Computed values

r2SCAN predicts that KLaSi (space group Pnma) has a volume of 33.7 Å³/atom.

r2SCAN+rVV10 predicts that Bi2S5 (space group P21) has a volume of 24.1 Å³/atom.